revPBE0+SOC run on InGa₆N₇ (R3m, no. 160) finished: calculated VBM–CBM gap = 2.58 eV
AM05 run on GaAl₄As₅ (I-4, no. 82) finished: harmonic average of the effective mass of holes over crystal directions = 0.208 m₀